DFT results

HfZrO4 (Pc, No. 7), Fe_Hf defect, polar orthorhombic phase, Hf and Zr in alternate (001) planes, charge +2, spin 2, about C1 symmetry, nucleus: O with 1 Fe at 1.88 Å, 1 Hf at 2.16 Å and 1 Zr at 2.33 Å, 1.88 Å from the atom with the most spin
functional: DD-PBE0 on HSE06 geometries
remark: a lower, rearranged state exists; the ground state is unsure; the sign means little, as η is near 1
quadrupole coupling eQVzz/h of ¹⁷O: 5.80 MHz

H on O's site in a stack of amorphous HfO2 and amorphous SiO2 between TiN(001) electrodes with 1.7 more O per nm², interface 1 (electrode/a-HfO2), 2.1 Å from the electrode's outer plane, site bound to 2 Hf + 1 Ti, 8.6×10¹³ /cm²
functional: r²SCAN
remark: one site in one model; only its sign was checked against measurements
shift of the electron barrier (positive if the effective work function rises): -0.13 eV

N impurity at the Sigma 11 (113) symmetric tilt boundary about [1-10] in fcc Ir, most favorable segregation site, 1 solute per 0.86 nm²
functional: r²SCAN
shortest N-Ir distance from the solute: 1.95 Å
Bader charge of the N solute: -0.99 e
Voronoi volume of the N solute: 10.0 Å³

H_ad–Hf_W complex, free-standing 2H-phase WSe2 single layer
functional: HSE
remark: the same atoms are lower as another defect; such sites, shapes and spins missed their lab check
net spin moment (charge +1): 0.0 μB
distance from the Hf atom to its nearest neighbour, H (charge +1): 2.03 Å
Bader charge of the Hf atom (charge +1): 1.83 e
distance from the H atom to its nearest neighbour, Se (charge +1): 1.59 Å
Bader charge of the H atom (charge +1): -0.10 e
net spin moment (charge 0): 1 μB

defect-free Al–O bond near the amorphous Al2O3/bixbyite In2O3(001) heterointerface, 0.4 Å into the amorphous Al2O3 from interface 1, total charge 0, reaction: Al-O + H2O → Al-OH + H-O
functional: HSE
remark: one path at one site in one model; the bonds that change differ from those named; an end point may not be fully relaxed; not checked against measurements
energy of the transition state relative to the neutral site alone and H2O in the gas: 1.58 eV
energy of the final state relative to the neutral site alone and H2O in the gas: 0.65 eV

quartz (SiO2) (P3221, No. 154), Au_Si defect, μ_tot(q = 0) = 1 μB, μ_tot(q = -1) = 0 μB
functional: HISS
remark: such values missed their lab check
emission width at 0 K (electron capture at charge 0): 0.57 eV
emission width at 0 K (hole capture at charge -1): 0.56 eV

gaseous MnOCl, name: chlorooxomanganese
functional: PBE0-D3(BJ)//ωB97X-D3(BJ)
remark: not checked against measurements
vertical ionization energy: 10.33 eV
vertical electron affinity: 2.41 eV
adiabatic electron affinity: 2.57 eV
anion vertical detachment energy: 2.74 eV

subsurface interstitial O under the Co/Si-terminated CoSi(100) surface, 1.3 O atoms/nm², most stable site 2.15 to 4.3 Å deep
functional: BEEF-vdW on rescaled rev-vdW-DF2 geometries
remark: the same calculation in rev-vdW-DF2 missed its lab check on pure metals; the clean slab may be magnetic
absorption energy (O taken from gaseous H2O minus H2, negative if exothermic): 3.22 eV

bare Ru(0001), C atom (bonded to 3 H and Pt) of intact adsorbed Pt(MeCp)Me3, coverage 0.99 per nm²
functional: PBEsol ΔSCF on r2SCAN+rVV10 geometries
remark: not checked against measurements; partly dissociated, with a bond stretched by over 18%; at best metastable, as a reacted form is lower; a charge-transfer final state, so the main line may lie higher
core-level C 1s binding-energy shift (relative to C bonded to 3 H and Pt in gaseous Pt(MeCp)Me3, after adding the adsorbate-free surface's work function): -0.36 eV

BH adsorbed on Co(0001), simulation cell of 0.85 nm² in the surface plane
functional: rev-vdW-DF2
work function (21.2 per nm²): 4.91 eV
mean Bader charge per adsorbate (21.2 per nm²): 0.07 e
work function (23.5 per nm²): 4.56 eV
mean Bader charge per adsorbate (23.5 per nm²): 0.01 e

La2IrIn8 (P4/mmm, No. 123), r2SCAN-optimized geometry
functional: r²SCAN
ballistic conductance per area (across the (001) plane): 0.264 ×10¹⁵ S/m²
ballistic conductance per area (across the (100) plane): 0.464 ×10¹⁵ S/m²
ballistic conductance per area (across the (110) plane): 0.485 ×10¹⁵ S/m²
ballistic conductance per area (across the (101) plane): 0.451 ×10¹⁵ S/m²
ballistic conductance per area (across the (111) plane): 0.472 ×10¹⁵ S/m²

lone Mo ad-atom directly on TaC(100), with no layer in between
functional: RPBE
remark: the same calculation in r2SCAN+rVV10 missed its lab check on metal adatoms
adsorption energy from the free atom (negative if bound): -2.761 eV

N dopant at the O site of amorphous In-Ga-O with cation ratio In:Ga = 2:1, O site, original bond lengths 1.83 Å (Ga), 2.11 Å (In), 2.19 Å (In)
functional: HSE
remark: a learned potential made the glass; not checked against measurements, and a related check on crystals missed; a single hole may be bound too weakly; one site in one model
transition level below conduction band (+1/0): 0.91 eV
transition level below conduction band (0/-1): 0.35 eV
transition level above valence band (+1/0): 1.61 eV
transition level above valence band (0/-1): 2.17 eV

the gas-phase dissociative ionization e⁻ + IF2 → IF + F⁺ + 2 e⁻
functional: B2GP-PLYP-D3(BJ)//ωB97X-D3(BJ)
remark: not checked against measurements
thermochemical threshold energy at 0 K: 19.43 eV

a-HfO2 with a surface OH coverage of 6.7 per nm², reaction O-H* + HfCp2Cl2 → O-Hf(C5H5)2Cl* + HCl (HfCp2Cl2 = dichlorobis(cyclopentadienyl)hafnium) at a full inhibitor layer of (dimethylamino)trimethylsilane (bound by SiMe3(NMe2) + H* → SiC3H9* + C2H7N; 2.5 per nm²), lateral cell area: 1.19 nm²
functional: optB88-vdW//r2SCAN+rVV10
remark: not checked against measurements; one patch of a glass that a learned potential made
transition-state energy (relative to the separated reactants): 0.84 eV
activation barrier (from the adsorbed state): 1.88 eV
shift of the transition-state energy by the inhibitor (inhibited less uninhibited surface, each at its best site): 1.52 eV
reaction energy (from the separated reactants to the separated products): 1.40 eV

clean Cu(111), ordered monolayer of the thiol C18H38S (R-SH → RS* + ½ H2, R = octadecyl), packing density 3.64 molecules/nm², 1 per supercell
functional: rev-vdW-DF2
remark: this kind of calculation missed its lab check; without the metal adatoms that real thiolates bind; such tilts were far too large
tilt of the tails from the surface normal: 53 degrees

C migration along the N-terminated Rh(111)/TiN(111) coincidence interface, surface cell ratio 16:13, misorientation 13.9°, ε1 = -0.4% and ε2 = -0.4% in TiN
functional: GGA-PBEsol
remark: the same calculation in r2SCAN missed its lab check; an idealized interface
energy of the substitutional C above the most stable state of C there: 0.24 eV
energy of the interstitial C above the most stable state of C there: 0.00 eV

gas-phase dissociative ionization e⁻ + Mo(PMe3)2 → Mo(PMe3) + PMe3⁺ + 2 e⁻
functional: PBE0-D3(BJ)//ωB97X-D3(BJ)
remark: not checked against measurements; a ground state's spin is unsure
thermochemical threshold energy at 0 K: 8.45 eV

gas-phase dissociative ionization e⁻ + c-C3F6O → C3F5O (SMILES FC(F)(F)[C]1OC1(F)F) + F⁺ + 2 e⁻, parent molecule: hexafluoropropylene oxide
functional: B2GP-PLYP-D3(BJ)//ωB97X-D3(BJ)
remark: this method's mean absolute error is over its lab check's limit
thermochemical threshold energy at 0 K: 22.31 eV

the aqueous cleavage of the Si-Si bond of SiH2-SiH2 in the ring SiH2(SiH2)3 (a cluster model of amorphous silicon) by F⁻, 3 further explicit waters, etchant at 1 mol/L, associative path
functional: r2SCAN-D4/SMD//B3LYP-D4
remark: this method missed its lab check
Gibbs energy of the reactant complex relative to the separated reactants (25 °C): 23.9 kJ/mol
Gibbs energy of the first transition state relative to the separated reactants (Si-F forms, 25 °C): 48.0 kJ/mol
Gibbs energy of the first intermediate relative to the separated reactants (adduct, 25 °C): 36.0 kJ/mol
Gibbs energy of the second transition state relative to the separated reactants (Si-Si breaks, 25 °C): 40.9 kJ/mol
Gibbs energy of the second intermediate relative to the separated reactants (with the bond broken and a new group on the center, 25 °C): 33.3 kJ/mol
Gibbs energy of the third intermediate relative to the separated reactants (with the bond broken and a new group on the center, 25 °C): 34.8 kJ/mol

bulk AlF3 (R-3c), etch reaction AlF3(s) + Hhfac(g) → AlF2(hfac)(g) + HF(g)
functional: HSE06-D3(BJ)//r2SCAN+rVV10
remark: only r2SCAN+rVV10 has a lab check's verdict
overall reaction energy per atom removed: 2.20 eV

L12 Al3Sc Σ5 (310)[001] symmetric tilt boundary with S replacing Al, GB solute coverage = 0.95 atoms nm⁻²
functional: RPBE
remark: not checked against measurements
segregation energy from the same sort of site in bulk Al3Sc (negative if bound) (most stable site): -1.70 eV

an O vacancy holding two H in amorphous In-Zn oxide (In:Zn = 5:1), Fermi level at the conduction band minimum, against ½O2 and ½H2
functional: DD-PBE0
remark: a learned potential made the glass; not checked against measurements
standard deviation over sites of the formation energy (charge +2): 0.36 eV
standard deviation over sites of the formation energy (charge 0): 0.40 eV

polar orthorhombic (Pca21) Hf0.5Zr0.5O2 with Bi on 18.8% of the cation sites and compensating vacancies on 4.69% of the O sites, stress-free, one quasi-random Hf13Zr13Bi6O61 cell
functional: GGA-PBEsol
remark: not checked against measurements
calculated band gap (counting any defect levels): 2.8 eV

2H-WS2 (P63/mmc) substitutionally doped with nitrogen to 5.7×10²⁰ cm⁻³ (1.56% of the sulfur sites), bulk layered structure, periodically repeated neutral impurities, r2SCAN+rVV10 lattice of the pure host, spin-orbit coupling not included
functional: TASK on r2SCAN+rVV10 geometries
remark: the same calculation in HSE06 missed its lab check
calculated change in the band gap on doping (between the host-like band edges): -0.101 eV

single gas-phase pair of neutral Rb and Pb atoms, lowest potential curve found, separated-atom asymptote set to zero
functional: scalar-relativistic LDA
remark: not checked against measurements
interaction energy (0.35 Å apart): 10296.7 eV
interaction energy (0.4 Å apart): 7108.3 eV
interaction energy (0.45 Å apart): 4997.8 eV
interaction energy (0.5 Å apart): 3566.4 eV
interaction energy (0.6 Å apart): 1949.0 eV
interaction energy (0.7 Å apart): 1147.6 eV

polar orthorhombic (Pca21) Hf0.5Zr0.5O2 with Mg on 3.12% of the cation sites and compensating vacancies on 1.56% of the O sites, (111) film at -2% biaxial strain, one quasi-random Zr16Hf15MgO63 cell, uniform polarization reversal with oxygen crossing the cation planes, through Pbcm
functional: LDA
remark: not checked against measurements
switching barrier: 129.9 meV per formula unit
energy of the reversed state relative to the start, with the dopants left in place: 1.1 meV per formula unit
spontaneous polarization (half the charge switched along c): 64.9 μC/cm²

clean W(110) vs. amorphous SiO2 with 4.1 OH/nm², initial uptake of (cyclopentadienyl)tris(dimethylamido)hafnium after the inhibitor hexafluoroacetylacetone (enol) (100 Pa; a layer with a one-molecule gap in each cell wherever it stays), precursor partial pressure 10 Pa
functional: transition-state theory on r2SCAN+rVV10 (no better than guessing on published processes)
remark: this method missed its lab check on sticking probabilities; first steps on ideal surfaces, not a film's selectivity; one patch of a glass that a learned potential made; the slab has a lower form; this approach missed its lab check on selectivity; uptake on W(110) may be too high
log10 of the uptake rate on W(110) over that on SiO2 (150 °C): 0.0
log10 of the uptake rate on W(110) over that on SiO2 (250 °C): 0.0
log10 of the uptake rate on W(110) over that on SiO2 (350 °C): 0.0

4H-SiC (P63mc), Al on C's site, 4H polytype, hexagonal (h) C site, charge +1, 2 unpaired electrons, no free-carrier scattering, 1e20 defects/cm³, averaged over directions
functional: PBEsol (partly with r2SCAN force constants) + T-matrix and Boltzmann transport
remark: the same calculation in r2SCAN missed its lab check on dopants that give free carriers; the defect's scattering is probably a little low; leaves out scattering by the defect's spin or reorientation; from a small supercell, whose images affect the defect strongly; sensitive to a small gap between the defect's levels
lattice thermal conductivity at 200 K: 219 W/(m K)
lattice thermal conductivity at 400 K: 105 W/(m K)
lattice thermal conductivity at 600 K: 74.1 W/(m K)

amorphous In-Ga-Zn oxide (In:Ga:Zn = 2:1:1), Ga atom (bonded to 4 O at 1.80 to 1.90 Å), defect-free, quenched sample 5
functional: r²SCAN
remark: such values missed their lab check; a learned potential made the glass
quadrupole coupling C_Q of ⁷¹Ga: 25.0 MHz
field-gradient asymmetry η: 0.17

amorphous indium gallium zinc oxide with an atomic ratio of In:Ga:Zn = 4:2:3, In atom (bonded to 5 O; 2.97 Å from the defect) at an O vacancy (charge 0; the missing O was bonded to 1 In, 1 Ga and 1 Zn; nearest metals Ga at 1.6 Å, Zn at 1.7 Å, In at 2.3 Å, In at 3.0 Å and Zn at 3.1 Å)
functional: LAK on r2SCAN geometries
remark: such values missed their lab check, which had only other elements; a learned potential made the glass; the sign means little, as η is near 1
quadrupole coupling C_Q of ¹¹⁵In: -293 MHz

Si0.5Ge0.5(100)-(2×1), with one H on each dimer atom, recoil ejection of SiH from the surface, kick 25° from the outward normal at a random open azimuth to the group SiH as a whole, which has 3 Si-Ge bonds to the surface and whose Si lies 1.47 Å below the highest atom, 1.22 nm² cell at 0 K
functional: r²SCAN
remark: Bader's method divides the host's own bonds unreliably
Bader charge of the kicked Si (before the kick): 0.91 e
mean Bader charge of the Ge bonded to it (before the kick): -0.13 e